rhombohedral PbZnS2 (R3m, #160), (11-20) surface plane, 3.9 Å film by HSE06@PBE -> electron affinity 3.04 eV
Y2ScAlO6, (11-20) film, about 8 Å thick by optB88-vdW -> electron affinity 2.80 eV
ZB indium phosphide, (110) surface plane, 4.2 Å film by DFT-PBE -> electron affinity 3.57 eV; vs observed: electron affinity = 4.38 eV (single crystal, (110) face, photoelectric threshold minus gap)
rhombohedral copper aluminum ditelluride (R-3m, #166), (11-20) surface plane, 8.0 Å film by DFT-PBE -> electron affinity 3.35 eV
cadmium oxide, thin film exposing the (10-10) face, about 12 Å thick by DFT (LDA) -> electron affinity 5.72 eV
rhombohedral Sc2CSe (R-3m, #166), (11-20) surface plane, 3.5 Å film by DFT-PBE -> electron affinity 2.68 eV
Al2PBr, isolated sheet by PBEsol+SOC -> electron affinity 4.36 eV
gallium(II) sulfide, neutral S vacancy in a sheet, 36-atom cell by r2SCAN+D3(BJ) -> electron affinity 4.81 eV